[r2SCAN] Ti2TaNbC3 in P21/m, 2 + 2 superlattice: average distance from Nb to its 4 nearest neighbors = 2.173 Å, average distance from Ta to its 4 nearest neighbors = 2.165 Å